CuOSSc(101) surface (P4/nmm), 6.6 Å thick by HISS → ionization potential 5.25 eV
LiORb(110) surface (Pnma), 9.2 Å thick by WC → ionization potential 1.87 eV
Al2SrTe4(101) surface (P4/nbm), 7.7 Å thick by r²SCAN+rVV10 → ionization potential 5.56 eV
Ca2SCl2 (R-3m), sheet, 1 layer by r²SCAN+D3(BJ) → ionization potential 7.39 eV
SSb2SeTe (C2/m), two-dimensional crystal, thickness 1 layer by rVV10 → ionization potential 5.33 eV
NO3Sc3(010) surface (P2_1/m), 4.7 Å thick by r²SCAN+D3(BJ)-ATM → ionization potential 5.14 eV
Pb2CdSe2Te (Immm), (010) surface, 9.1 Å film by r²SCAN+rVV10+SOC → ionization potential 4.51 eV
GeNiO3(0001) surface (R-3), 4.5 Å thick by r²SCAN → ionization potential 5.65 eV